Calculated properties

amorphous In-Ga oxide (In:Ga = 1:2), O atom (bonded to 3 Ga at 1.88 to 1.95 Å), defect-free, quenched sample 3; r2SCAN (remark: such values missed their lab check; a learned potential made the glass); ¹⁷O quadrupole coupling constant (C_Q): 6.25 MHz; asymmetry parameter of the nuclear quadrupole interaction: 0.22
β-gallium oxide in C2/m, monoclinic, Au at the Ga position, on the Ga site with 6 O neighbours at a mean 2.00 Å, net spin 0 μB at charge +2 and 1 μB at charge +1; r²SCAN + one-dimensional multiphonon theory with HSE06 coupling (remark: from an extrapolated curve; other routes probably dominate; depends on where the coupling is taken; such values missed their lab check badly, and real capture can be far faster); electron capture cross section by direct multiphonon emission at 300 K for the defect in charge state +2: 1.3e-17 cm²
α-cristobalite SiO2(101) surface with 4.9 single silanol groups per nm², band of the Si-O stretch of OH bonded to Si (mixed with the bend of OH bonded to Si; motion of the slab's own bonds; the lower in wavenumber of 2 such; 3 modes per cell) at the reacting site before the step O-HfCl3* + glycol → O-HfCl2(OCH2CH2OH)* + HCl (earlier: HfCl4 binds at O-H and loses Cl as HCl), 1.6 nm² cell; r²SCAN+rVV10 (remark: not checked against measurements); surface-normal component of the infrared intensity per cell: 210 km/mol
thermal Mo(CO)6–N2H4 ALD cycle for Mo2N on the Mo/N-terminated (001) face of β-Mo2N, doses: 10 Pa for 2 s then 100 Pa for 10 s, with 5 s purges; a mean-field microkinetic model on rev-vdW-DF2 (worse than guessing on published processes) (remark: this model missed its lab check; the model lacks some of a nitride's states, so a lack of growth may be false; growth from the precursor alone may be false; the model has no sink for the precursor's carbon, so any that stays limits growth; saturation is unsure, as dense layers rebuild the surface; unlimited, CVD-like growth from an endless supply of gas, off the film's composition, with solid C favoured; the amount may depend on the film's assumed reach); net growth per cycle (GPC) of Mo at 300 °C: 49 atoms/nm²; net growth per cycle (GPC) of N at 300 °C: 49 atoms/nm²
Ti5Si3 in P63/mcm, Ar trapped at a vacancy of Si, Ar next to 8 Ti, including the vacancy's formation, Ar taken from Ar gas, removed Si referred to the pure element; PBEsol on rescaled r²SCAN geometries (remark: not checked against measurements); E_sol (no ZPE): 7.81 eV; solution energy including r2SCAN zero-point energy: 7.84 eV
bare Al(111), surface Al atom (bonded to 3 Al, and to O, C and W of the adsorbate; 0.9 Å above the adsorbate-free surface's top heavy atom) beside reacted W(CO)6 (split into C6O5W (on Al) and O (on Al)), coverage 0.91 per nm²; RPBE ΔSCF on r²SCAN+rVV10 geometries (remark: its lab check passed, but had no case like this; other products may be lower); Al 2p3/2 binding energy (referenced to the Fermi level, calibrated to one measured line): 72.99 eV; XPS chemical shift of Al 2p3/2 from the substrate component: 0.34 eV
thermal ALD of CuAl2 on Al/Cu-terminated θ-CuAl2(101) from Cu(acac)2, then Al(CH3)3, doses: 10 Pa for 2 s then 100 Pa for 10 s, with 5 s purges, acac: acetylacetonate; a mean-field microkinetic model on rev-vdW-DF2 (worse than guessing on published processes) (remark: this model missed its lab check; growth from the precursor alone may be false; the precursor already loosens a ligand as it lands; the model has no sink for the precursor's carbon, so any that stays limits growth; saturation is unsure, as dense layers rebuild the surface; no growth of CuAl2, with solid Al2O3 favoured; that may be false, as this functional puts deposition too far uphill); net growth per cycle (GPC) of Al at 100 °C: 0.00 atoms/nm²; net growth per cycle (GPC) of Cu at 100 °C: 0.00 atoms/nm²
rock salt AlN with Mg on 16.7% of the cation sites and Sn on 16.7% of the cation sites, stress-free, one quasi-random Al32Mg8Sn8N48 cell; r2SCAN (remark: not checked against measurements); unit-cell dimension a: 4.194 Å
germanium vacancy close to the interface between SiO2 and Si0.75Ge0.25(110) strained to the Si lattice constant, 4.8 Å into the Si0.75Ge0.25 from interface 1, at a site bonded to 1 Ge + 3 Si; r2SCAN (remark: one site in one model; shallow levels aren't counted; a nearby site is lower; a lower state of another sort isn't counted; the carrier is trapped on other atoms nearby); preferred charge state in the p-type limit (Fermi level at the Si0.75Ge0.25 VBM): 0.00 e; equilibrium charge state with EF at the conduction band edge of Si0.75Ge0.25: -2 e
CH3Br adsorbed on the (010) surface of ScSi with mixed Sc/Si termination (lattice parameters c < a < b); detailed balance with unit sticking on rev-vdW-DF2 (remark: this method missed its lab check on binding energies); log10(k_des/s⁻¹) at 200 °C: 7.7; log10(k_des/s⁻¹) at 300 °C: 8.9; log10(k_des/s⁻¹) at 400 °C: 9.7
the reaction HCHO* → CH2* + O* on Ru(0001) precovered with 1.9 (Cp) per nm², 1.59 nm² cell; rev-vdW-DF2; C-O separation at the saddle point for the dissociating bond: 2.02 Å; imaginary frequency of the transition state (magnitude, rigid slab): 445 cm⁻¹; net charge on the adsorbate at the saddle point (Bader partitioning): -0.92 e; ΔZPE‡ (forward): -0.01 eV
amorphous In-Ga-O with In:Ga = 1:1, Ga atom (bonded to 4 O; 1.79 Å from the defect) at an O vacancy (charge +2; the missing O was bonded to 1 In and 2 Ga; nearest metals Ga at 1.7 Å, Ga at 1.8 Å, In at 2.1 Å, Ga at 2.9 Å and Ga at 3.2 Å); LAK on r²SCAN geometries (remark: such values missed their lab check; a learned potential made the glass; includes a lasting rearrangement of the glass); ⁷¹Ga quadrupole coupling C_Q (eQV_zz/h): -12.3 MHz